Si0.5Ge0.5(100) with mixed Si-OH/Ge-H dimer termination, on alternate sides of the row, etch step (*GeH)(*Si)2Si(OH) + H2O(g) → (*Si)2Si(OH)2 + *GeH2 (H2O breaking the Si-Ge dimer bond), one Si whose initial neighbour distances are O 1.66, Si 2.35, Si 2.37, Ge 2.47 Å, in a 1.22 nm² cell; RPBE//r²SCAN+rVV10 (remark: r2SCAN+rVV10 missed its lab check on barriers; one random arrangement of the alloy); reaction barrier with respect to the adsorbed reactant: 1.40 eV; transition-state energy vs. reactants at infinite separation: 1.22 eV; reverse reaction barrier: 1.56 eV
β-Si3N4(0001) with 6.0 OH and 6.0 NH per nm², etch step (*N)2(*NH)SiF + HF(g) → (*N)2SiF2···*NH2 (HF adding across the Si-N back bond (to *NH)), 1.50 nm² cell; HSE06-D3(BJ)//r²SCAN+rVV10 with a ωB97M-V cluster correction (remark: r2SCAN+rVV10 missed its lab check on barriers; the surface is metastable, as it has a lower form); reaction barrier measured from the adsorbed initial state: 1.38 eV
Si(111):H with one H per top Si, etch step (*Si)2SiF2 + HF(g) + NH3(g) → (*Si)SiF3 + *SiH + NH3(g) (HF breaking the Si-Si back bond, with NH3 as the proton's relay; once the site has reacted with 1 HF), surface unit cell of 1.15 nm²; ωB97M-V//r²SCAN+rVV10 with a CCSD(T) cluster correction (remark: r2SCAN+rVV10 missed its lab check on barriers); reaction barrier with respect to the adsorbed reactant: 0.77 eV
low-k organosilicate glass (SiCOH) with a 1:1 CH3:Si ratio (Si22C22O33H66 supercell), reaction Si-CH3 + HBr → Si-Br + CH4 of one molecule with one Si-CH3 bond, at the bond with the lowest TS energy found; rev-vdW-DF2 on r²SCAN+rVV10 geometries (remark: barely checked against measurements; the glass is a bond-switching model; probably about 0.2 eV too low, to judge by coupled cluster on molecules); activation energy Ea from the lowest-energy pre-reaction state at the bond: 1.31 eV